DFT results

According to HSE06 on r²SCAN geometries, a Ga atom (neighbours O at 1.81, 1.85 and 1.89 Å; nearest metal Ga at 2.86 Å; 1.91 Å from the defect) with the most spin in its sphere at an O vacancy (charge +1; the missing O was bonded to 2 In and 1 Ga; nearest metals Ga at 1.9 Å, In at 2.1 Å, In at 2.7 Å, Ga at 3.5 Å and Ga at 3.5 Å) in amorphous indium-gallium oxide (1:2 In:Ga) (remark: a learned potential made the glass; this form is never the stable one in HSE06) has a s-projected atomic spin population (PAW sphere) of 0.066 electrons, a p-electron spin moment of the atom within its PAW sphere of 0.094 electrons and a spin-up minus spin-down d occupation in the atom's PAW sphere of 0.006 electrons.

At the detailed balance with unit sticking on optB88-vdW//rev-vdW-DF2 level, the SiI3OCH(CH2N(CH3)2)(CH3) fragment on the NiSi2(111) surface terminated by Si (remark: the same calculation in rev-vdW-DF2 missed its lab check on binding energies) shows a log10 of the desorption rate constant in s⁻¹ at 200 °C of 4.5, a log10 of the desorption rate constant in s⁻¹ at 300 °C of 7.1 and a log10 of the desorption rate constant in s⁻¹ at 400 °C of 8.9.

According to r²SCAN-D4//ωB97X-D3(BJ), the gas-phase dissociative electron attachment e⁻ + LuMe → Lu + CH3⁻ (remark: not checked against measurements; an atom's spin-orbit lowering may be too small) has a thermochemical threshold Eth(0 K) of 3.05 eV.

According to r²SCAN+rVV10//rev-vdW-DF2, the reaction Ru(acac)3* → Ru(CH3C(O)CHC(CH2)O)(acac)2* + H* on Ru(0001) precovered with 3.8 NH per nm² (1.59 nm² cell, acac: acetylacetonate) (remark: the same calculation in rev-vdW-DF2 missed its lab check on clean surfaces' barriers; any barrier to entering the layer is left out) has an ETS relative to the gas-phase reactant of -2.72 eV.

At the r²SCAN + Landauer transport level, the Σ25 (430)[001] symmetric tilt grain boundary in CsCl-type RuAl (remark: this method missed its lab check on pure metals' clean boundaries; may depend on the cell's size) shows a specific resistance of the spin-up channel of 1.75 fΩ m² and a spin-down RA product of 1.65 fΩ m².

According to HSE06 on r²SCAN geometries (VASP), the Cu interstitial at a (110) APB in Ga1 P1 [F-43m] (laterally displaced from the ideal structure, net charge +1 e (e > 0)) (remark: not checked against measurements) has a defect–fault interaction energy at the energetically preferred fault site, negative if attractive of 0.037 eV and an E_seg at the most stable site near the fault, negative for binding of -0.023 eV.

At the transition-state theory on RPBE//r²SCAN+rVV10 level, the etch step CH3F(g) → CH3 (on 1 O) + F (on 1 Hf) (CH3F breaking its C-F bond) on bare monoclinic HfO2(-111) (1.31 nm² cell) (remark: not checked against measurements) shows a log10 of the gas-surface reaction rate per open site in s⁻¹ at 1 Torr and 25 °C, gas phase as the initial state of -24.1, a log10 of the gas-surface reaction rate per open site in s⁻¹ at 1 Torr and 250 °C, gas phase as the initial state of -13.1 and a log10 of the gas-surface reaction rate per open site in s⁻¹ at 1 Torr and 600 °C, gas phase as the initial state of -7.0.

At the optB88-vdW//r²SCAN+rVV10 level, the reaction O-[C3H9Si]* + HfCl4 → O-HfCl3* + [C3H9Si]Cl at a full inhibitor layer of (dimethylamino)trimethylsilane (bound by SiMe3(NMe2) + H* → SiC3H9* + C2H7N; 2.8 per nm²) on Cu2O(100) with a bridging OH density of 5.6 nm⁻², as a model of the native oxide on Cu (1.43 nm² supercell) (remark: not checked against measurements; other bonds change too) shows a ΔEr for forming the adsorbed products from the non-interacting reactants of 1.14 eV and an overall energy change of reaction from isolated reactants to isolated products of -0.29 eV.

According to PBEsol ΔSCF on r²SCAN+rVV10 geometries, a C atom (in C8H11O2Si; bonded to 2 C and Si) of the adsorbed product of the step O-H* + SiPh(OMe)3 → O-SiPh(OMe)2* + MeOH on amorphous SiO2 surface with OH at an areal density of 4.1 nm⁻² (adsorbed at an areal density of 0.69/nm²) (remark: its lab check passed, but had no case like this; one small patch, and a learned potential made the glass; the surface is metastable, as it has a lower form; the product may have lower forms) has a binding energy Eb of the carbon 1s level with respect to the vacuum level of the surface without adsorbates (calibrated to one measured line) of 289.68 eV.

According to ωB97M(2)//PBE0-D3(BJ), the gas-phase reaction Te(OMe)2 → Te(OMe) + OMe (remark: not checked against measurements) has a bond dissociation enthalpy (BDE) at 298 K of 239.1 kJ mol⁻¹.

At the HSE06 ΔSCF on r²SCAN+rVV10 geometries level, a C atom (in C12H33HfN4; bonded to 3 H and C; C-C 1.51 Å) of reacted Hf(NEtMe)4 (turned into C12H33HfN4 (with H from the slab, on O)) on OH/H-terminated Si(100)-(2×1) (one of each per dimer, all OH on the same side of the dimer row) (adsorbed at an areal density of 0.42/nm²) (remark: its lab check passed, but had no case like this; other products may be lower) shows a binding energy Eb of the carbon 1s level with respect to the vacuum level of the surface without adsorbates (calibrated to one measured line) of 289.76 eV.

According to r²SCAN+rVV10, Ce-doped polar orthorhombic HfO2 (Pca2₁) with Ce on 6.25% of cation sites (unstressed, one Hf30Ce2O64 SQS, uniform polarization inversion, SA-type oxygen displacement across the cation planes, Pbcm structure on the path) has a saddle-point volume per cation site of 32.80 Å3 and a theoretical Eg (at the transition state) of 2.39 eV.

According to DFT-r2SCAN, interstitial N at the coincidence interface of Si-terminated CoSi2(111) with N-terminated WC-type TaN(0001) (1 solute per 0.86 nm², 7:12 surface unit cell match, twist angle 10.9°, TaN strain -2.2% and -2.2%) (remark: this method missed its lab check; an idealized interface, with no sites tried inside the TaN; a lower structure may exist; the clean interface may be only metastable; the conductor would break within itself first; the fracture surfaces are metastable) has a free-surface minus interface segregation energy per solute atom (Rice-Wang, negative = embrittling), with the solute on the CoSi2 fracture surface of 1.06 eV and a change in work of separation per unit area, solute on the CoSi2 fracture surface of 0.20 J m⁻².

At the DFT-HSE06 level, wurtzite Al0.75Sc0.25N alloyed with Zn and Ti at 8.33% and 8.33% of the cation sites, respectively (unstressed single-domain crystal, disorder represented by a single Al28Sc12Ti4Zn4N48 quasirandom cell) (remark: not checked against measurements) shows a stiffness coefficient C11 of 309 GPa, a stiffness coefficient C12 of 146 GPa, a stiffness coefficient C13 of 131 GPa, a stiffness coefficient C33 of 218 GPa and a stiffness coefficient C44 of 98 GPa.

According to r²SCAN+rVV10, an unsupported (100) nanosheet comprising 7 cationic layers of t-Hf0.5Zr0.5O2 (P42/nmc) (Miller indices referred to a 3.6 × 3.6 × 5.2 Å cell, alternating Hf and Zr planes, clean surface) (remark: not checked against measurements; the film left that phase as it relaxed, and what it became depends on the search) has a surface excess stress per side of the slab, parallel to the 5.18 Å cell axis (negative if compressive) of -2.21 N/m, a half the slab's total excess 2D stress perpendicular to the 5.18 Å lattice vector (tensile positive) of 7.46 N/m and an absolute off-diagonal in-plane component of the excess stress tensor per face, with one axis along the 5.18 Å cell edge of 0.03 N/m.

At the DFT-r2SCAN level, an O atom (bonded to 4 In; 3.71 Å from the defect) at an O vacancy (charge +2; the missing O was bonded to 2 In and 1 Zn; nearest metals In at 2.2 Å, In at 2.4 Å, Zn at 2.6 Å, Zn at 3.7 Å and Zn at 3.7 Å) in amorphous InGaZnO4 with a low mass density of 5.53 g cm⁻³ (remark: such values missed their lab check; a learned potential made the glass) shows a ¹⁷O C_Q of 2.65 MHz and an EFG asymmetry parameter η of 0.53.

According to PBE0-D3(BJ)//ωB97X-D3(BJ), the reaction WF5(NH2)(g) + e⁻ → WF4(NH2)(g) + F⁻(g) (remark: not checked against measurements) has a thermochemical threshold Eth(0 K) of 1.08 eV.

According to r²SCAN+rVV10, a short-circuited NbN(111)/AlN(0001)/NbN(111) capacitor with a wurtzite film and Nb-terminated electrodes (tFE = 8 cation layers, NbN (rock salt) strained to the FE, abrupt interfaces, single domain) (remark: not checked against measurements; an electrode reconstructed) has an E⊥ in the film (normal to the film plane, negative if opposing P) of -3.0 MV/cm.

At the r²SCAN-D4/SMD//B3LYP-D4 level, the TaO(OH)2-NHTaO(OH)2 + H3PO4 reaction in water (Ta–N cleavage, cluster model of an oxidized Ta nitride surface) (3 additional explicit waters, etchant concentration 1 mol/L, via initial coordination of the entering group to the metal) (remark: this method missed its lab check; the metal has fewer neighbors than in many solids, so may react far more easily than its film; the metal may hold too few waters; ωB97M-V's barriers on metals are below measured ones; forms with a further bridge, which can be much lower, were left out) shows a Δ‡G at 25 °C (greatest increase from the reactants or any preceding local minimum, counting those off the path) of 66.0 kJ mol⁻¹ and a log₁₀(k_TST/s⁻¹) per bond (25 °C, [etchant] = 1 M) of 1.2.

At the DFT-r2SCAN level, WSi2 [I4/mmm] (C11b structure, in compression along [110], other stresses relaxed) shows a smallest eigenvalue ρv² of the acoustic tensor under 10% compressive strain of 142.4 GPa and a smallest eigenvalue ρv² of the acoustic tensor under 14% compressive strain of 112.5 GPa.

According to ωB97M-V//ωB97X-D3(BJ), gaseous HfCl (name: hafnium monochloride) has a Hf 5d weight in the excess-electron MO of the relaxed anion of 87 %, a share of the attached electron's orbital in the relaxed anion not accounted for by the isolated atoms' occupied shells of 11 % and an RMS radius of the excess-electron orbital in the relaxed anion of 1.7 Å.

According to RPBE, Cu2As [P4/nmm] (remark: not checked against measurements) has a specific Sharvin conductance, (001) plane of 0.623 ×10¹⁵ S/m², a specific Sharvin conductance, (100) plane of 0.745 ×10¹⁵ S/m², a specific Sharvin conductance, (110) plane of 0.743 ×10¹⁵ S/m², a specific Sharvin conductance, (101) plane of 0.703 ×10¹⁵ S/m², a specific Sharvin conductance, (111) plane of 0.724 ×10¹⁵ S/m² and an orientation-averaged ballistic conductance per unit area of 0.708 ×10¹⁵ S/m².

According to r²SCAN+rVV10 + transition-state theory with a kT/h prefactor, an unsaturated Si bond with three Si back-bonds near the SiO2/Si0.75Ge0.25(001) interface, Si0.75Ge0.25 being strained to Si (0.8 Å into the Si0.75Ge0.25 from interface 2, total charge 0, reaction: Si-H + H′2 → Si-H′ + HH′) (remark: one path at one site in one model; the same calculation in HSE06 missed its lab check) has a base-10 logarithm of the zero-point-corrected forward rate in s⁻¹ at 125 °C of -17.7, a base-10 logarithm of the zero-point-corrected forward rate in s⁻¹ at 400 °C of -4.9, a log10 kr (s⁻¹, ZPE-corrected, T = 125 °C) of -17.7 and a log10 kr (s⁻¹, ZPE-corrected, T = 400 °C) of -4.9.

According to PBE0-D3(BJ)//ωB97X-D3(BJ), the gas-phase dissociative electron attachment e⁻ + MoCp2(OH) → MoCp(OH) + Cp⁻ (remark: not checked against measurements) has a thermochemical threshold Eth(0 K) of 1.37 eV.

At the LAK on r²SCAN geometries level, a Ga atom (bonded to 5 O at 1.88 to 2.01 Å) (the higher in coupling of 2 such) in amorphous gallium-zinc oxide (5:1 Ga:Zn) (defect-free, melt-quenched sample 1) (remark: such values missed their lab check; a learned potential made the glass) shows a C_Q (e²qQ/h) of ⁷¹Ga of 21.1 MHz.

According to rev-vdW-DF2, the surface reaction Ir(CH3CH(CH2)CH3)(CO)3(ads) + H(ads) → Ir(CO)3(ads) + CH3CH(CH3)CH3(ads) on Al/Ir-terminated IrAl(110) (remark: this method missed its lab check) has a transition-state energy relative to the separately adsorbed reactants of 1.07 eV.

At the r²SCAN+rVV10 level, the 4-formula-unit SrTiO3 perovskite supercell with 1 Hf substituted for Ti ((001)-oriented film, in-plane lattice parameters fixed to those of LaNiO3, space group P4) (remark: not checked against measurements; for one orientation of the dopants) shows a strain energy relative to the unstrained cell of 116.8 meV per formula unit, a ⟨σ∥⟩ (tension positive) of -10.5 GPa and a biaxial strain (positive = tensile) of -3.55 %.

At the rev-vdW-DF2 on r²SCAN+rVV10 geometries level, Au single atom + 21.8° 5/7 tilt GB (N-N bonds) in free-standing h-BN monolayer (remark: the same calculation in r2SCAN+rVV10 missed its lab check) shows a binding strength at the deepest site, measured from the isolated atom (positive if bound) of 0.53 eV, a transition-state energy for penetration relative to the free atom of 3.29 eV, a ΔE at the most stable site, relative to an adatom on the defect-free sheet of -0.16 eV and an energy of the penetration transition state referenced to the adatom on the pristine sheet of 3.66 eV.

At the r²SCAN+rVV10 level, monoclinic (P21/c) Hf0.5Zr0.5O2 with Gd on 6.25% of the cation sites and compensating vacancies on 1.56% of the O sites (clamped to the polar phase's (001) plane at +3% biaxial strain, in its own lowest orientation, one quasi-random Hf15Zr15Gd2O63 cell) (remark: not checked against measurements) shows an energy relative to the polar orthorhombic Pca2_1 film of -89.0 meV per formula unit.

At the DFT-HSE06 level, interstitial Co in cubic BAs [F-43m] (remark: a lower state may be missing; less sure for a partly filled d or f shell; this method missed its lab check) shows an E(0/+) - E_VBM of 1.21 eV and an E_CBM - E(0/+) of 0.62 eV.

According to harmonic transition-state theory on r²SCAN+rVV10//rev-vdW-DF2, *CH3N(CH2)CH2CH2N(CH3)CH3 → *CH3N(CH)CH2CH2N(CH3)CH3 + *H on the Al/Co-terminated CoAl(110) facet (remark: the same calculation in rev-vdW-DF2 missed its lab check on barriers; the slab's lower magnetic state isn't used) has a lg(k_fwd/s⁻¹) at 200 °C of 11.3, a lg(k_fwd/s⁻¹) at 300 °C of 11.6, a lg(k_fwd/s⁻¹) at 400 °C of 11.9 and a lg(k_rev/s⁻¹) at 300 °C, site-normalised, unit coverages of 5.6.

According to rev-vdW-DF2, an adlayer of atomic N on Al-terminated D023-ZrAl3(110) (surface cell area 1.47 nm²) (remark: not checked against measurements) has an integral formation energy per adsorbate at 0.7 nm⁻², referred to gaseous N2 of -1.40 eV and an integral formation energy per adsorbate at 2.0 nm⁻², referred to gaseous N2 of -1.34 eV.